* 4H-SiC [P63mc], Mg on Si's site next to vanadium (V, which isn't a vacancy) on Si's site, 4H polytype, charge -2, spin 1/2, on the quasi-cubic site of Si and the quasi-cubic site of Si, about C1 symmetry, nucleus: C with 2 Si at 1.81 to 1.82 Å, 1 V at 1.85 Å and 1 Mg at 2.11 Å, 1.85 Å from the atom with the most spin: DFT-HSE06 isotropic ¹³C hyperfine coupling a -27.0 MHz, axial ¹³C hyperfine coupling b (A∥ = a + 2b) -4.55 MHz, net spin on the atom (in its Voronoi cell) -0.056 electrons, net s spin on the atom (in its PAW sphere) -0.005 electrons, net p spin on the atom (in its PAW sphere) -0.041 electrons
* C [Fd-3m], Cr on C's site, charge 0, spin 1, about Td symmetry, nucleus: C with 4 C at 1.54 to 1.55 Å, 4.38 Å from the atom with the most spin, mean of 12 alike: DFT-HSE06 isotropic ¹³C hyperfine coupling a 0.27 MHz, axial ¹³C hyperfine coupling b (A∥ = a + 2b) 0.22 MHz, net spin on the atom (in its Voronoi cell) 0.000 electrons